{"compound": "cubic MnTl12", "space_group": "#204", "method": "SevenNet-l3i5 (machine-learned potential)", "heat of formation [eV per atom]": 0.12}